{"formula": "bromellite (beryllium oxide)", "case": "Li in an interstitial position (Liᵢ), q = +1, defect density 1×10²⁰ cm⁻³, RTA at 300 K, without phonon-carrier scattering", "xc": "r²SCAN + T-matrix and Boltzmann transport", "remark": "this method missed its lab check on dopants that give free carriers; the defect's scattering is probably a little low", "phonon frequency (below which 50% of the heat is carried) [THz]": 8.2, "phonon mean free path (below which 50% of the heat is carried) [nm]": 74}
{"formula": "4H-silicon carbide", "case": "Li in an interstitial position (Liᵢ), 4H, q = +1, n_def = 1×10²⁰ cm⁻³, T = 300 K, RTA without phonon-carrier scattering", "xc": "PBEsol (partly with r²SCAN force constants) + T-matrix and Boltzmann transport", "remark": "the same calculation in r2SCAN missed its lab check on dopants that give free carriers; the defect's scattering is probably a little low", "phonon frequency (below which 50% of the heat is carried) [THz]": 4.2, "phonon mean free path (below which 50% of the heat is carried) [nm]": 1100}
{"formula": "zinc-blende indium arsenide", "case": "Li-on-In substitution (Li_In), q = -2, defect density 1×10²⁰ cm⁻³, RTA at 300 K, without phonon-carrier scattering", "xc": "HSE06 (partly with r²SCAN force constants) + T-matrix and Boltzmann transport", "remark": "the same calculation in r2SCAN missed its lab check on dopants that give free carriers; the defect's scattering is probably a little low; the change in the bonds probably reaches beyond the atoms calculated", "phonon frequency (below which 50% of the heat is carried) [THz]": 0.86, "phonon mean free path (below which 50% of the heat is carried) [nm]": 430}
{"formula": "cubic indium phosphide", "sg": "F4̄3m", "case": "Si-on-In substitution (Si_In), q = +1, defect density 1×10²⁰ cm⁻³, RTA at 300 K, without phonon-carrier scattering", "xc": "HSE06 (partly with r²SCAN force constants) + T-matrix and Boltzmann transport", "remark": "the same calculation in r2SCAN missed its lab check on dopants that give free carriers; the defect's scattering is probably a little low", "phonon frequency (below which 50% of the heat is carried) [THz]": 1.3, "phonon mean free path (below which 50% of the heat is carried) [nm]": 590}
{"formula": "BN", "sg": "F-43m", "case": "Zr on B's site, charge +1, no free-carrier scattering, 1e20 defects/cm³, 300 K, relaxation-time approximation", "xc": "r²SCAN + T-matrix and Boltzmann transport", "remark": "this method missed its lab check on dopants that give free carriers; the defect's scattering is probably a little low", "phonon frequency (below which 50% of the heat is carried) [THz]": 12, "phonon mean free path (below which 50% of the heat is carried) [nm]": 74}
{"formula": "β-silicon nitride", "case": "O in an interstitial position (Oᵢ), BTE-RTA at 300 K, neutral defect density of 1e20 cm^-3", "xc": "PBEsol (partly with r²SCAN force constants) + T-matrix and Boltzmann transport", "remark": "the same calculation in r2SCAN missed its lab check; this method makes the pure crystal's conductivity far too high", "phonon frequency (below which 50% of the heat is carried) [THz]": 3.7, "phonon mean free path (below which 50% of the heat is carried) [nm]": 280}
{"formula": "rutile SnO2", "sg": "P42/mnm", "case": "C on Sn's site, neutral, C relaxed off the site, like an interstitial beside a vacancy, 1e20 defects/cm³, 300 K, relaxation-time approximation", "xc": "PBEsol (partly with r²SCAN force constants) + T-matrix and Boltzmann transport", "remark": "the same calculation in r2SCAN missed its lab check", "phonon frequency (below which 50% of the heat is carried) [THz]": 2.2, "phonon mean free path (below which 50% of the heat is carried) [nm]": 36}
{"formula": "bixbyite indium oxide", "case": "N-on-O substitution (N_O), charge state q = 0, spin S = 1/2, defect density 1×10²⁰ cm⁻³, relaxation time approximation at 300 K", "xc": "r²SCAN + T-matrix and Boltzmann transport", "remark": "this method missed its lab check; leaves out scattering by the defect's spin or reorientation", "phonon frequency (below which 50% of the heat is carried) [THz]": 1.5, "phonon mean free path (below which 50% of the heat is carried) [nm]": 120}
{"formula": "MgO", "sg": "Fm-3m", "case": "Ni on Mg's site, charge +2, no free-carrier scattering, 1e20 defects/cm³, 300 K, relaxation-time approximation", "xc": "r²SCAN + T-matrix and Boltzmann transport", "remark": "this method missed its lab check on dopants that give free carriers; the defect's scattering is probably a little low", "phonon frequency (below which 50% of the heat is carried) [THz]": 5.7, "phonon mean free path (below which 50% of the heat is carried) [nm]": 34}
{"formula": "zinc-blende GeSi", "case": "Be-on-Si substitution (Be_Si), ordered model, q = -2, n_def = 1×10²⁰ cm⁻³, T = 300 K, BTE-RTA without phonon-carrier scattering", "xc": "PBEsol (partly with r²SCAN force constants) + T-matrix and Boltzmann transport", "remark": "the same calculation in r2SCAN missed its lab check on dopants that give free carriers; the change in the bonds probably reaches beyond the atoms calculated; the real, disordered material conducts heat much less well", "phonon frequency (below which 50% of the heat is carried) [THz]": 1.7, "phonon mean free path (below which 50% of the heat is carried) [nm]": 870}
{"formula": "wurtzite AlN", "sg": "P63mc", "case": "Pb on Al's site, charge +1, no free-carrier scattering, 1e20 defects/cm³, 300 K, relaxation-time approximation", "xc": "PBEsol (partly with r²SCAN force constants) + T-matrix and Boltzmann transport", "remark": "the same calculation in r2SCAN missed its lab check on dopants that give free carriers; the defect's scattering is probably a little low; from a small supercell, whose images affect the defect strongly", "phonon frequency (below which 50% of the heat is carried) [THz]": 6.9, "phonon mean free path (below which 50% of the heat is carried) [nm]": 51}
{"formula": "cubic boron arsenide", "sg": "F4̄3m", "case": "C in an interstitial position (Cᵢ), q = +1, 1 unpaired spin, defect density 1e20 cm⁻³, RTA at 300 K without phonon-carrier scattering", "xc": "HSE06 (partly with r²SCAN force constants) + T-matrix and Boltzmann transport", "remark": "the same calculation in r2SCAN missed its lab check on dopants that give free carriers; leaves out scattering by the defect's spin or reorientation; from a small supercell, whose images affect the defect strongly", "phonon frequency (below which 50% of the heat is carried) [THz]": 4.0, "phonon mean free path (below which 50% of the heat is carried) [nm]": 160}